| crystal | case | method | remark | infrared intensity (per cell, field normal to the surface) [km/mol] |
|---|---|---|---|---|
| clean Si(111)-2×2 with adatoms | band of the antisymmetric Si-H stretch of SiH2 bonded to two Si (one mode per cell) at the reacting site after the step Si2H6(g) → Si2H5* + H* (at an adatom and the nearest rest atom (bare Si and bare Si)), in-plane cell area of 1.5 nm² | rev-vdW-DF2 | not checked against measurements; the product may have lower forms | 0.8 |
| amorphous SiO2 with 4.1 OH per nm² | band of the antisymmetric Si-Cl stretch of Cl bonded to Si (mixed with the motion of the slab's own bonds; the higher in wavenumber of 2 such; one mode per cell) at the reacting site after the step O-H* + SiCl4 → O-SiCl3* + HCl, 1.5 nm² cell | r2SCAN+rVV10 | not checked against measurements; one small patch, and a learned potential made the glass; the product may have lower forms; less sure, as it couples to atoms that were held | 1.1 |